Computed values

r²SCAN gives a random alloy of Zn2MoO4(Se0.2Te0.8O3) (space group P21) a heat of formation of -1.7 eV per atom.

r²SCAN gives a disordered solid solution of Mn0.143Mg1.857Si (space group Fm-3m) a heat of formation of -0.2 eV per atom.

r²SCAN gives a random alloy of Mn0.75Sc0.25CoSi (space group Pnma) a heat of formation of -0.5 eV per atom.

r2SCAN+rVV10 predicts that Y2C (space group P-3m1) has a heat of formation of -0.4 eV per atom.